| Compound | Case | Functional | Remark | Result |
|---|---|---|---|---|
| V_Ga(H)_3 defect near the interface of an Al2O3 overlayer on GaN(0001) | d = 0.8 Å into GaN, interface 1: Ga-polar GaN(0001)/Al2O3 | HSE | one site in one model; this method missed its lab check | isotropic 14N hyperfine parameter at the most spin-polarized atom in charge state +1 31.6 MHz |
| interstitial O near the interface of Al2O3 on Al0.25Ga0.75N(0001) | 4.8 Å into the Al0.25Ga0.75N from interface 1, the Ga face, (0001), of Al0.25Ga0.75N against Al2O3, bonded to 2 Al + 2 Ga at charge +2, bonded to 3 Al at charge -2 | HSE | one site in one model; the defect moves or rebonds away from this site; this method missed its lab check | isotropic 14N hyperfine parameter at the most spin-polarized atom in charge state -1 26.1 MHz |
| N on O's site near the interface of amorphous Al2O3 on amorphous InGaZnO4 | 5.2 Å into the amorphous Al2O3 from interface 2, at a site bonded to 3 Al | HSE | one site in one model; this method missed its lab check | isotropic 14N hyperfine parameter at the most spin-polarized atom in charge state 0 17.3 MHz |